Calculated properties

Formula; Space group; System; Method; Result
Mg₄ZrNb₃N₈; R3̄m, no. 166; point defect Pb(Nb), sublattice concentration 1/6; PBEsol; substitution energy 6.45 eV
Ag4Sn3Se8; R-3m; neutral Ag-on-Sn antisite, 30-atom cell, from the pure elements; r²SCAN; defect formation energy 1.16 eV